formula	system	functional	remark	result
one Ni atom on free-standing monolayer 1T-TiS2 with one S vacancy in the upper face	-	rev-vdW-DF2 on r2SCAN+rVV10 geometries	not checked against measurements	activation energy for passing through the sheet from above, starting from the landing site 1.15 eV; activation energy for passing through the sheet from below, starting from the landing site 1.66 eV
single W atom on S-deficient freestanding monolayer 1H-NbS$_2$, one S atom removed from the top surface	-	RPBE on rev-vdW-DF2 geometries	not checked against measurements; a trap on the path costs more to leave; from below, a trap on the path costs more to leave	activation energy for passing through the sheet from above, starting from the landing site 1.01 eV; activation energy for passing through the sheet from below, starting from the landing site 1.08 eV
single In atom on S-deficient freestanding monolayer 1H-TaS$_2$, one S atom removed from the top surface	-	r2SCAN+rVV10 on rev-vdW-DF2 geometries	not checked against measurements; noisy, as this method makes the sheet falsely magnetic	activation energy for passing through the sheet from above, starting from the landing site 4.29 eV; activation energy for passing through the sheet from below, starting from the landing site 4.48 eV
one Sb atom on free-standing monolayer 1H-WSe2 with a vacancy of one W and three of its Se neighbours (cut from the upper face)	-	rev-vdW-DF2 on r2SCAN+rVV10 geometries	not checked against measurements; leaving the opening costs more	activation energy for passing through the sheet from above, starting from the landing site 1.14 eV; activation energy for passing through the sheet from below, starting from the landing site 1.08 eV
single Cr atom on freestanding monolayer 1H-MoSe$_2$ with an O_Se substitutional defect in the upper face	-	RPBE on r2SCAN+rVV10 geometries	not checked against measurements; assumes that the spin changes freely	activation energy for passing through the sheet from above, starting from the landing site 1.85 eV; activation energy for passing through the sheet from below, starting from the landing site 1.69 eV
single hafnium adatom on a suspended hexagonal SiO$_2$ bilayer without defects	-	rev-vdW-DF2 on r2SCAN+rVV10 geometries	not checked against measurements; a trap on the path costs more to leave; assumes that the spin changes freely	trans-sheet penetration energy barrier measured from the as-landed position 1.84 eV
single Co atom on Se-deficient freestanding monolayer 1H-WSe$_2$, two neighbouring Se atoms removed from the top surface	-	HSE06+rVV10 on r2SCAN+rVV10 geometries	not checked against measurements; assumes that the spin changes freely	activation energy for passing through the sheet from above, starting from the landing site 2.39 eV; activation energy for passing through the sheet from below, starting from the landing site 0.74 eV
one S atom on free-standing monolayer h-BN with a single N vacancy	the relaxed defect's two sides differ, and one is called the upper	r2SCAN+rVV10	r2SCAN+rVV10 missed the one such barrier measured; only between two bound sites, not for getting free; leaving the opening costs more	barrier to pass through the sheet from where it lands (from above) 1.85 eV; barrier to pass through the sheet from where it lands (from below) 1.85 eV
one Al atom on free-standing monolayer 1T-HfSe2 with one Se vacancy in the upper face	-	r2SCAN+rVV10	not checked against measurements; assumes that the spin changes freely	activation energy for passing through the sheet from above, starting from the landing site 1.60 eV; activation energy for passing through the sheet from below, starting from the landing site 1.00 eV
single K atom on suspended 1H-MoS$_2$ monolayer with three S-column vacancies surrounding a single ring	-	HSE06+rVV10 on r2SCAN+rVV10 geometries	not checked against measurements	trans-sheet penetration energy barrier measured from the as-landed position 4.66 eV
single Rh atom on freestanding pristine monolayer 1T-PtS$_2$	-	r2SCAN+rVV10	not checked against measurements; may not be converged; a trap on the path costs more to leave	trans-sheet penetration energy barrier measured from the as-landed position 2.35 eV
Pt adatom on free-standing 1H-WSe$_2$ monolayer with a WSe_6 vacancy, one W removed with all six nearest Se	-	r2SCAN+rVV10	not checked against measurements; the empty opening is metastable; the atom falls into the opening, which then holds it; leaving the opening costs more	trans-sheet penetration energy barrier measured from the as-landed position 0.00 eV
In adatom on free-standing graphene with a divacancy having 4 edge C atoms substituted by O	-	r2SCAN+rVV10	not checked against measurements	trans-sheet penetration energy barrier measured from the as-landed position 2.83 eV
single K atom on S-deficient freestanding monolayer 1H-WS$_2$, one S atom removed from the top surface	-	r2SCAN+rVV10	not checked against measurements	activation energy for passing through the sheet from above, starting from the landing site 11.18 eV; activation energy for passing through the sheet from below, starting from the landing site 10.80 eV
isolated tungsten atom on a free-standing hexagonal BN monolayer with a divacancy	-	rev-vdW-DF2 on r2SCAN+rVV10 geometries	not checked against measurements; assumes that the spin changes freely; leaving the opening costs more	trans-sheet penetration energy barrier measured from the as-landed position 0.89 eV
single Sc atom on freestanding h-BN monolayer with a 21.8° tilt grain boundary of pentagon-heptagon (5-7) pairs containing B-B bonds	-	rev-vdW-DF2 on r2SCAN+rVV10 geometries	not checked against measurements; assumes that the spin changes freely	activation energy for passing through the sheet from above, starting from the landing site 2.74 eV; activation energy for passing through the sheet from below, starting from the landing site 3.32 eV